{"formula": "alpha-Zr", "sg": "P63/mmc", "xc": "anisotropic Eliashberg theory in r²SCAN", "superconducting temperature by anisotropic Eliashberg theory in r2SCAN, with any correction for spin-orbit coupling [K]": 1.4}
{"formula": "TiGe", "sg": "Cmcm", "case": "spin-orbit: if heavy", "xc": "anisotropic Eliashberg theory in r²SCAN", "superconducting temperature by anisotropic Eliashberg theory in r2SCAN, with any correction for spin-orbit coupling [K]": 0.0}
{"formula": "Sc3ZrN4", "sg": "Pm-3m", "case": "spin-orbit: if heavy", "xc": "anisotropic Eliashberg theory in r²SCAN", "superconducting temperature by anisotropic Eliashberg theory in r2SCAN, with any correction for spin-orbit coupling [K]": 0.0}
{"formula": "Sc2LiO3", "sg": "C2/m", "case": "spin-orbit: if heavy", "xc": "anisotropic Eliashberg theory in r²SCAN", "superconducting temperature by anisotropic Eliashberg theory in r2SCAN, with any correction for spin-orbit coupling [K]": 13.8}
{"formula": "Zr11Al7", "sg": "P-31m", "case": "spin-orbit: if heavy", "xc": "anisotropic Eliashberg theory in r²SCAN", "superconducting temperature by anisotropic Eliashberg theory in r2SCAN, with any correction for spin-orbit coupling [K]": 3.5}
{"formula": "YC", "sg": "C2/m", "xc": "anisotropic Eliashberg theory in r²SCAN", "superconducting temperature by anisotropic Eliashberg theory in r2SCAN, with any correction for spin-orbit coupling [K]": 4.1}
{"formula": "Cu3S4", "sg": "Fd-3m", "case": "spin-orbit: if heavy", "xc": "anisotropic Eliashberg theory in r²SCAN", "superconducting temperature by anisotropic Eliashberg theory in r2SCAN, with any correction for spin-orbit coupling [K]": 6.1}
{"formula": "V2TiC3", "sg": "Immm", "case": "spin-orbit: if heavy", "xc": "anisotropic Eliashberg theory in r²SCAN", "superconducting temperature by anisotropic Eliashberg theory in r2SCAN, with any correction for spin-orbit coupling [K]": 10.0}